Calculated properties

| Compound | Symmetry | Case | Theory | Remark | Result | measured |
|---|---|---|---|---|---|---|
| NaGaO2 | R-3m | - | hybrid DFT (HSE06) | - | computed bandgap 5.02 eV | - |
| ordered NiTe0.25S0.75 | No. 6 | using the Be4TeS3 cell parameters | rVV10 | without LO-TO splitting | ω_max(Γ) 340 1/cm | - |
| TaCrC | No. 156 | biaxial ε_∥ = +0.75%, (11-20) plane | DFT (PBEsol) | - | frequency of the lowest Γ-point optical mode (negative values denote imaginary frequencies) 197.6 1/cm | - |
| PdAl2 | No. 225 | - | DFT (LDA) | - | D(E) averaged from about 0.2 eV below to about 0.2 eV above E_F 0.380 states/eV per atom; ⟨v_F⟩ 10.61 10⁵ m/s | - |
| WFe2 | Fd-3m | - | DFT (PBEsol) | - | net magnetization 0.63 μB/atom | - |
| Ti3AlN | No. 127 | using the Ti3GaN cell parameters | DFT (PBEsol) | doubtful | ab-plane electron-phonon resistivity at 300 K 110.6 μΩ cm; c-axis electron-phonon resistivity at 300 K 59.46 μΩ cm; e-ph coupling constant 0.306; electron mean free path (EMFP) at 300 K 2.866 nm | - |
| InB4Sb5 | No. 44 | - | DFT (r2SCAN) | - | V/N 20.8 Å3/atom | - |
| In3B3AlAs7 | No. 160 | - | DFT (r2SCAN) | - | formation energy per atom 0.04 eV/atom | - |
| ordered AlP0.5As0.5 | No. 156 | +2.4% (0001) biaxial strain, out-of-plane dimension fixed | DFT (r2SCAN) | - | average nearest-neighbor distance ⟨d_NN⟩ 2.427 Å; min. P–1NN distance 2.398 Å; longest P–X distance (X = first-shell neighbor) 2.440 Å | - |
| Na8SF6 | No. 148 | - | r²SCAN+D4 | - | V/N 15.4 Å3/atom | - |
| IrWO5 | Amm2 | - | TPSS | doubtful: it includes the strain energy of another functional's geometry | formation energy per atom -1.32 eV/atom | - |
| CaPdGa2Ge | I4mm | - | DFT (r2SCAN) | - | D(E) averaged from about 0.2 eV below to about 0.2 eV above E_F 0.296 states/eV per atom | - |
| Cs3P | No. 191 | - | DFT (PBEsol) | - | computed bandgap 0.00 eV | - |
| Nb2FePtSn2 | No. 122 | biaxial ε_∥ = -3%, (100) plane | PET-OMat-S (machine-learned potential) | - | E_strained − E_unstrained 30.24 meV atom⁻¹; mean in-plane stress (negative in compression) -8.541 GPa | - |
| BaAgSeF | No. 129 | +1% uniaxial strain parallel to [100] | hybrid DFT (HSE06) | - | frequency of the lowest Γ-point optical mode (negative values denote imaginary frequencies) 49.03 1/cm | - |
| Heusler NbCo2Al | - | - | DFT (PBEsol) | - | net magnetization 0.50 μB/atom | saturation moment per atom = 0.338 μB (at 4.2 or 5 K) |